Simulation summary

DFT-r2SCAN run on InGaZnO4 in a low-density amorphous state at 5.24 g/cm³, O atom (neighbours In at 2.09 Å (which has 4 O), In at 2.20 Å (6 O), In at 2.28 Å (5 O), In at 2.33 Å (6 O); 3.49 Å from the defect) at an O vacancy (charge +1; the missing O was bonded to 1 In, 1 Ga and 1 Zn; nearest metals Ga at 1.7 Å, In at 2.2 Å, Zn at 3.0 Å, Zn at 3.4 Å and Zn at 3.8 Å) (remark: a learned potential made the glass; this form is never the stable one in HSE06) finished: site-projected s spin magnetisation (PAW sphere) = 0.003 electrons, atomic p spin population (PAW sphere) = 0.057 electrons
r²SCAN+rVV10 run on XeF2 on α-cristobalite SiO2(101) with 4.9 single silanols per nm², intact molecule, surface coverage 0.61 nm^-2 (remark: at best metastable, as a reacted form is lower in r2SCAN+rVV10) finished: length of the shortest O-H···F H-bond, measured from the surface H atom to the acceptor = 1.84 Å, largest Xe-F bond length change upon adsorption = 0.015 Å